First-principles data

compound	space group	method	remark	result
Sr2La6Mg4Ge4O23	P1	r2SCAN+U	-	average volume per atom 12.1 Å3/atom
tetragonal Cu4InGa11As8S8	P-4m2, tetragonal	r2SCAN meta-GGA	-	donor level depth EC − ED (hydrogenic model) 7.8 meV; effective donor Bohr radius aD 74.0 angstrom; ε_static (point-charge screening) 12.5
tetragonal Ba6In2O9	I4/m, tetragonal	r2SCAN meta-GGA	-	net magnetization 0.00 Bohr magnetons per atom
monoclinic Th2Te3Se (100)	P21/m, monoclinic	r2SCAN+rVV10	-	surface formation energy 0.63 J/m2
tetragonal VW8	I4/mmm, tetragonal	r2SCAN meta-GGA	-	net magnetization 0.00 Bohr magnetons per atom
tetragonal Hf4TiN4	I4/m, tetragonal	r2SCAN meta-GGA	-	average volume per atom 12.4 Å3/atom
monoclinic Co7Al3	C2/m, monoclinic	r2SCAN meta-GGA	-	net magnetization 1.06 Bohr magnetons per atom
monoclinic Y2Sc6Hf3S9	Cm, monoclinic	r2SCAN meta-GGA	-	rigidity modulus 55 GPa; modulus of elasticity 138 GPa
RbSm2CuS4	Cmcm	r2SCAN meta-GGA	4f moments left out	net magnetization 0.00 Bohr magnetons per atom
rhombohedral LiYTe2 (0001)	R-3m, rhombohedral	r2SCAN meta-GGA	-	E_vac − E_VBM 4.43 eV
monoclinic TaW2Mo (40-1)	C2/m, monoclinic	r2SCAN meta-GGA	-	workfunction 4.71 eV
cubic Zr3Ta3C	Fd-3m, cubic	DFT (PBEsol)	with most of the surface rearranged	area-weighted mean surface energy from the Wulff construction 2.17 J/m2; dominant facet family's share of the equilibrium crystal shape (ECS) area 34 %; flatness of the Wulff construction 1; elongation of the equilibrium crystal shape 1; sphericity of the equilibrium crystal shape 0.97; E_form (5 nm NP) 0.097 eV atom⁻¹
monoclinic Mg3N6Te2	C2/m, monoclinic	r2SCAN+rVV10	-	formation enthalpy -0.06 eV atom⁻¹
orthorhombic Ti8Sn15MoO48	Cmm2, orthorhombic	HSE06 hybrid DFT	-	formation enthalpy -2.16 eV atom⁻¹
tetragonal Mn15O16	P4/mmm, tetragonal	r2SCAN+U	-	mass density 5.20 g/cm^3; energy relative to competing phases 16 meV per atom
Na7Pr16CuGeRu7O48	P-1	r2SCAN meta-GGA	4f moments left out; the magnetic order is undecided	net magnetization 0.03 Bohr magnetons per atom